Simulation summary

Within DFT (r2SCAN), BaN₂V (Cmce) is found to have a mean vibrational wavenumber of the Ba sublattice of 96 cm^-1, a mean vibrational wavenumber of the V sublattice of 343 cm^-1 and a mean vibrational wavenumber of the N sublattice of 455 cm^-1. Within DFT (r2SCAN), zircon-type EuO₄V is found to have a V/N of 13.9 A^3/atom. Within r2SCAN with spin–orbit coupling, n-type conduction in Al₃B₄InO₁₂ (R32) is found to have a thermoelectric power at room temperature and a carrier density of 1e+18 cm⁻³ of -422 μV/K, a thermoelectric power at room temperature and a carrier density of 1e+19 cm⁻³ of -230 μV/K and a thermoelectric power at room temperature and a carrier density of 1e+20 cm⁻³ of -79 μV/K. GeTe2F12 (Pnnm) was studied in DFT (r2SCAN) (remark: without LO-TO splitting), where its maximum zone-center phonon frequency (no LO-TO splitting) equals 695 cm^-1.